First-principles data

According to PET-OMAD-S (machine-learned potential), InGaAsSb (Pmm2) has a bulk modulus of 50 GPa.